Calculated properties

r2SCAN+rVV10 run on clean TiN(100) with adsorbed SO2, non-dissociative adsorption, θ = 0.86 nm⁻² finished: shortest S(adsorbate)-Ti(surface) bond length = 2.59 Å, shortest O(adsorbate)-Ti(surface) bond length = 2.03 Å, largest S-O bond length change upon adsorption = 0.163 Å